Within r²SCAN with spin–orbit coupling, n-type carriers in copper tantalum oxide (CuTaO3) [R-3, no. 148] (remark: The undoped crystal's own electrons and holes change the coefficient by 10 μV/K or more up to 10¹⁸ per cm³ at 900 K, and the second set's often at heavier doping and lower temperature too. Those values hang on the gap, and on giving electrons and holes the same relaxation time. r2SCAN usually makes a gap too narrow. HSE06 gives these bands a gap of 2.93 eV) is found to have a S (600 K, doping 1e+18 cm⁻³) of -818 μV K⁻¹, a S (600 K, doping 1e+19 cm⁻³) of -620 μV K⁻¹, a S (600 K, doping 1e+20 cm⁻³) of -421 μV K⁻¹ and a S (600 K, doping 1e+21 cm⁻³) of -221 μV K⁻¹.

Valence-band holes in ordered GeTe0.5Se0.5 [Pmc2_1, no. 26] was studied in r²SCAN with spin–orbit coupling (remark: The undoped crystal's own electrons and holes change the coefficient by 10 μV/K or more up to 10¹⁹ per cm³ at 600 K and up to 10²⁰ at 900 K, and the second set's often at heavier doping and lower temperature too. Those values hang on the gap, and on giving electrons and holes the same relaxation time. r2SCAN usually makes a gap too narrow. HSE06 gives these bands a gap of 0.36 eV), where its S (600 K, doping 1e+18 cm⁻³) equals 119 μV K⁻¹, its S (600 K, doping 1e+19 cm⁻³) equals 325 μV K⁻¹, its S (600 K, doping 1e+20 cm⁻³) equals 229 μV K⁻¹ and its S (600 K, doping 1e+21 cm⁻³) equals 85 μV K⁻¹.

N-type carriers in strontium zinc tungsten nitride (SrZn2WN4) [I-42m, no. 121] was studied in HSE06 with spin–orbit coupling, where its S (600 K, doping 1e+18 cm⁻³) equals -594 μV K⁻¹, its S (600 K, doping 1e+19 cm⁻³) equals -398 μV K⁻¹, its S (600 K, doping 1e+20 cm⁻³) equals -216 μV K⁻¹ and its S (600 K, doping 1e+21 cm⁻³) equals -82 μV K⁻¹.

Within r²SCAN with spin–orbit coupling, valence-band holes in SnCdCu2TeSe3 [Cm, no. 8] (remark: The undoped crystal's own electrons and holes change the coefficient by 10 μV/K or more up to 10¹⁹ per cm³ at 300 K, up to 10²⁰ at 600 K and up to 10²⁰ at 900 K, and the second set's often at heavier doping and lower temperature too. Those values, of which some even have their sign reversed, hang on the gap, and on giving electrons and holes the same relaxation time. r2SCAN usually makes a gap too narrow. HSE06 gives these bands a gap of 0.53 eV) is found to have a S (600 K, doping 1e+18 cm⁻³) of -68 μV K⁻¹, a S (600 K, doping 1e+19 cm⁻³) of 29 μV K⁻¹, a S (600 K, doping 1e+20 cm⁻³) of 207 μV K⁻¹ and a S (600 K, doping 1e+21 cm⁻³) of 105 μV K⁻¹.